a-Ga-Zn-O (cation ratio Ga:Zn = 1:5), Zn atom (bonded to 4 O; 3.75 Å from the defect) at an O vacancy holding one H (charge -1; as H on metal; the missing O was bonded to 4 Zn; nearest metals Zn at 1.6 Å, Zn at 1.7 Å, Zn at 1.7 Å, Zn at 2.2 Å and Zn at 3.5 Å) by DFT-r2SCAN (remark: such values missed their lab check; a learned potential made the glass; metals trap two of the electrons, and in HSE06 such forms are almost never as stable as charge +1) => ⁶⁷Zn C_Q 20.3 MHz, EFG asymmetry parameter η 0.46
a-In-Zn-O (cation ratio In:Zn = 1:2), Zn atom (bonded to 4 O; 3.12 Å from the defect) at an O vacancy (charge 0; the missing O was bonded to 4 Zn; nearest metals Zn at 1.4 Å, Zn at 1.6 Å, Zn at 1.7 Å, Zn at 2.3 Å and Zn at 3.1 Å) by LAK on r2SCAN geometries (remark: such values missed their lab check; a learned potential made the glass; the sign means little, as η is near 1) => ⁶⁷Zn C_Q -13.6 MHz